DFT results

Calculations on AlLiSiO4 (Pna21) with r2SCAN yield a formation energy of -3.0 eV per atom. Experimentally, AlLiSiO4 (eucryptite) has a formation enthalpy of -507.1 kcal/mol (298 K).